TiSi2 (Cmcm), added Ge atom, having taken the site of one Si, which it pushed off by r²SCAN -> local magnetic moment on Ge 0 Bohr magnetons, V_rel 22.8 Å^3, closest Ge-Si contact 2.43 Å, closest Ge-Ti contact 2.60 Å
atomic H adsorbed on Rh(111) precovered with 2.5 (MeCp) per nm², 1.57 nm² cell by rev-vdW-DF2 -> shortest H–Rh bond length between adsorbate and surface 1.82 Å
4H-silicon carbide, germanium–vacancy complex (Ge(Si)–V(C)), most stable configuration of each charge state by HSE (remark: not checked against measurements) -> change in charged-state formation energy at EF = VBM, q = +1, hydrostatic ΔV/V = -1.5% 18 meV, change in charged-state formation energy at EF = VBM, q = +1, hydrostatic ΔV/V = +1.5% -28 meV, formation energy at +2% (001) biaxial strain relative to the unstrained crystal, charge state +1, Fermi level at the valence band maximum -25 meV, strain-induced shift in formation energy for the lowest-energy defect orientation, uniaxial stress along [100], -1% strain, q = +1, EF = E_VBM 21 meV, strain-induced shift in formation energy for the lowest-energy defect orientation, uniaxial stress along [100], +1% strain, q = +1, EF = E_VBM 1 meV
SiH2I adsorbed on Ni/Si-terminated NiSi(111) precovered with 1.3 iPr-amd per nm², 1.54 nm² cell, iPr-amd: N,N'-diisopropylacetamidinate by rev-vdW-DF2 -> nearest-neighbor distance from adsorbate Si to surface Si 2.33 Å, intramolecular Si–H bond length of the adsorbed species 1.49 Å, intramolecular Si–I bond length of the adsorbed species 2.51 Å
diffusion of the interstitial B along the Σ5 (210)[001] symmetric tilt grain boundary in fluorite NiSi2 by GGA-PBEsol (remark: not checked against measurements; a path might leave an antisite behind; some host atoms leave their sites in the lowest form) -> minimum migration barrier over directions, relative to the bulk value 1.64 eV, migration barrier in the easiest direction minus the bulk's, plus the segregation energy -1.66 eV
interstitial O2 in amorphous InGaZnO_x (In:Ga:Zn = 1:1:2), at a void-edge site hosting molecular O2 (S = 1) at q = 0, neither O coordinated to a metal, EF = EC, O2 gas reference by r²SCAN (remark: a learned potential made the glass; not checked against measurements, and a related check on crystals missed; without dispersion; one site in one model) -> energy required to form the defect in charge state 0 0.71 eV
HCHO on C6H6/Mo(110) at a precoverage of 1.7 C6H6/nm², lateral cell area: 1.75 nm² by RPBE//rev-vdW-DF2 (remark: the same calculation in rev-vdW-DF2 missed its lab check on clean surfaces; the clean surface's cell may differ in width) -> adsorption energy difference from the bare surface (positive if weaker) 0.15 eV
InGaZnO4 (R3m) with Sr on 11.1% of the Zn sites (1.4×10²¹ cm⁻³), crystal with Ga and Zn in separate layers, periodic array of neutral dopants, at the undoped r2SCAN lattice, no spin-orbit coupling by r²SCAN (remark: the same calculation in HSE06 missed its lab check) -> calculated doping-induced band gap change between the host-like band edges 0.154 eV